rhombohedral Co3Ni in R-3m; r2SCAN; elastic stiffness constant C11 408 GPa; elastic stiffness constant C12 144 GPa; elastic stiffness constant C13 112 GPa; elastic stiffness constant C33 424 GPa; elastic stiffness constant C44 76.7 GPa; elastic stiffness constant C14 40.0 GPa
monoclinic RuPSe in P2_1/c; r2SCAN; elastic stiffness constant C46 -22.2 GPa
tetragonal NbWMo6 in P4/mmm; r2SCAN; elastic stiffness constant C11 423 GPa; elastic stiffness constant C12 218 GPa; elastic stiffness constant C13 157 GPa; elastic stiffness constant C33 480 GPa; elastic stiffness constant C44 102 GPa; elastic stiffness constant C66 162 GPa
WNi in P21/m; r2SCAN; elastic stiffness constant C44 122 GPa; elastic stiffness constant C55 64.5 GPa; elastic stiffness constant C66 94.3 GPa; elastic stiffness constant C15 -17.7 GPa; elastic stiffness constant C25 -61.5 GPa; elastic stiffness constant C35 64.8 GPa